PBEsol predicts that P on Si's site near Si on Ni's site in NiSi (Pnma) (remark: not checked against measurements) has a formation energy relative to that of P on Ni's site of -0.22 eV. optB88-vdW//rev-vdW-DF2 gives SiH2Cl2/Si-terminated TaSi2(10-12) with an F precoverage of 15.7 nm⁻² (1.53 nm² cell) (remark: the same calculation in rev-vdW-DF2 missed its lab check on clean surfaces; the surface itself rearranges; the layer rearranges into a lower form than its reference; it may split as it lands; an adsorbed state may be short-lived; the search may have missed a lower arrangement of the layer; may include a further rebuilding of the surface; it binds differently on the clean surface) a change in adsorption energy from the clean surface (positive if weaker) of 0.25 eV. LAK on r2SCAN geometries predicts that an O atom (bonded to 3 Ga; 2.98 Å from the defect) at an O vacancy (charge 0; the missing O was bonded to 3 Ga; nearest metals Ga at 1.5 Å, Ga at 1.6 Å, Ga at 2.3 Å, In at 3.5 Å and Ga at 3.7 Å) in indium gallium oxide (amorphous, 1 In per 5 Ga) (remark: such values missed their lab check; a learned potential made the glass) has a quadrupole coupling C_Q of ¹⁷O of 5.51 MHz. PBEsol gives a (101)-oriented TiO2/ZrO2 superlattice in the rutile structure (3 and 1 cation planes in turn, stress-free, space group P21/c, the ideal rutile cell's axes, single domain at 0 K and fixed strain) (remark: the same calculation in r2SCAN+rVV10 missed its lab check; the rutile cell can't hold a distortion that may lower it; a very soft mode makes the permittivity uncertain normal to the layers; undoped rutile TiO2 comes out much too soft) a mean static permittivity of 710, a static permittivity normal to the layers of 252, a static permittivity along a of 670, a static permittivity along b of 570 and a static permittivity along c of 900. HSE06 predicts that a lithium–titanium defect pair (Li_{i}–Ti_{Hf}) in monoclinic hafnium oxide (charge 0, spin 1/2, about C1 symmetry, nucleus: Ti with 7 O at 2.02 to 2.41 Å and 1 Li at 2.31 Å, part of the defect and with the most spin) (remark: not checked against measurements) has a quadrupole coupling eQVzz/h of ⁴⁷Ti of -55.4 MHz and a field-gradient asymmetry η of 0.64. RPBE//rev-vdW-DF2 predicts that the surface step Al(C2H5)2* + RuCl2(CO)3* → Al(C2H5)2Cl* + RuCl(CO)3* on the Al/Ru-terminated (110) face of RuAl (remark: this method puts whole depositions too far uphill) has a reaction energy (each species adsorbed separately) of -0.45 eV. DD-RSH-CAM predicts that B on Zn's site in MgZn7Se8 (F-43m) (an ordered alloy, on the 24g site with 4 Se neighbours at a mean 2.46 Å) (remark: a charge may not be stable; a further charge may be stable; this method missed its lab check) has a highest stable charge of 1 e and a lowest stable charge of -1 e. PBE0-D3(BJ)/SMD//B3LYP-D4 gives the aqueous Ge(SiH3)3-SiH3 + NH2O⁻ reaction (Ge–Si cleavage, SiGe cluster model) (3 further explicit waters, etchant at 1 mol/L, direct path with no adduct) (remark: this method missed its lab check; no saddle was found, so a constrained structure stands in for it) a Gibbs energy of the first transition state relative to the separated reactants (Ge-O forms and Ge-Si breaks, 25 °C) of 152.2 kJ/mol. rev-vdW-DF2 predicts that the band of the bend of CH bonded to two C and Ru (mixed with the C-C stretch of CH bonded to two C and Ru; C-C stretch of CH bonded to two C; the 4th highest in wavenumber of 6 such; 2 modes per cell) at the reacting site before the step C5H5* + H* → CpH (earlier: CpH dissociates at a bond to H) on pristine Ru(0001) slab (1.0 nm² cell) (remark: such values missed their lab check in r2SCAN+rVV10) has a harmonic wavenumber (intensity-weighted mean) of 932 cm-1. HSE06 predicts that Mn on Ga's site next to a vacancy of Ga in wurtzite GaN (P63mc) (charge 0, spin 5/2, about Cs symmetry, nucleus: Ga with 4 N at 1.93 to 1.95 Å, 3.16 Å from the atom with the most spin, mean of 2 alike) (remark: may be spin-contaminated; the isotropic part lacks core polarization) has an isotropic ⁶⁹Ga hyperfine coupling a of 28.2 MHz and an axial ⁶⁹Ga hyperfine coupling b (A∥ = a + 2b) of 1.33 MHz. PW6B95-D3(BJ)//ωB97X-D3(BJ) predicts that the post-reaction complex for the gas-phase ligand metathesis Mo(CH3)3F3 + Al(CH3)3 → Mo(CH3)4F2 + Al(CH3)2F (singlet) (remark: not checked against measurements) has an enthalpy at 298 K relative to the separated reactants of -193.4 kJ/mol. G0W0@ωB97X-D3(BJ)//ωB97X-D3(BJ) gives gaseous ZrCl4(C2H4) (name: tetrachloro(ethylene)zirconium) (remark: not checked against measurements) a binding energy of occupied level 13 (counted from the highest, with levels of like energy grouped) of 24.8 eV, a binding energy of occupied level 14 (counted from the highest, with levels of like energy grouped) of 25.1 eV and a binding energy of occupied level 15 (counted from the highest, with levels of like energy grouped) of 38.8 eV.